Calculated properties

DFT (r2SCAN) gives CsCo4Te4 [C2/m] a net spin moment of 0.00 μ_B/atom.
hybrid DFT (HSE06) gives Cu4Ti11S24 [R-3] a net spin moment of 0.00 μ_B/atom.
DFT (r2SCAN) gives Gd2Ir3Zn [R-3m] a net spin moment of 2.39 μ_B/atom.
DFT (r2SCAN) gives Sr2Rh4B3 [C2] a net spin moment of 0.00 μ_B/atom.